SiO<sub>2</sub>(101) (α-cristobalite, 4.9 single silanols/nm²), band of the Si-O stretch of OH bonded to Mo and Si (mixed with the motion of the slab's own bonds; one mode per cell) at the reacting site after the step Mo(CO)6 → Mo(CO)5* + CO, cell area 1.6 nm² by DFT-PBEsol (remark: the product may have lower forms) → mean length of the stretching bonds 1.661 Å